Computed values

1. ilmenite TiFeO₃ in R-3, rhombohedral: DFT (PBEsol) net magnetic moment 0.80 μB per atom
2. (110) Co1 Fe1 surface in Pm-3m, cubic, film thickness 9.9 Å: DFT (LDA) net magnetic moment 2.20 μB per atom
3. (001) O8 Ti1 V3 surface in Immm, orthorhombic, film thickness 9.8 Å: DFT (r2SCAN) net magnetic moment 0.25 μB per atom
4. CoCu3 in C2/c: DFT (PBE) net magnetic moment 0.38 μB per atom
5. (110) CsCl-type CoTi surface, film thickness 4.2 Å: DFT (r2SCAN) (remark: doubtful) net magnetic moment 0.02 μB per atom
6. (100) Al4 Eu1 surface in I4/mmm, tetragonal, film thickness 4.3 Å: DFT (LDA) net magnetic moment 1.46 μB per atom
7. β-manganese monoboride: DFT (PBE) net magnetic moment 0.90 μB per atom [measured: saturation moment per atom 0.96 μB]
8. (110) Fe1 Mn1 surface in Pm-3m, cubic, film thickness 5.9 Å: WC net magnetic moment 2.23 μB per atom
9. Bi2TiAlO6 in I4mm: DFT (r2SCAN) net magnetic moment 0.08 μB per atom
10. L12 Ni3Fe in Pm-3m, (111) surface, 8.1 Å film: PW91 net magnetic moment 1.17 μB per atom
11. VSnO4 in Cmmm: DFT (r2SCAN) net magnetic moment 0.17 μB per atom
12. Co3B in Pnma, (100) surface, 7.6 Å film: DFT (LDA) net magnetic moment 0.84 μB per atom